First-principles data

r²SCAN shifted to the HSE06 gap predicts that Zn3BeO4 [I-42m] has a refractive index at long wavelengths of 1.88, an electronic permittivity of 3.53, a refractive index at 589 nm of 1.92, a birefringence at long wavelengths of 0.000, a birefringence at 589 nm of 0.001 and a Abbe number of 24.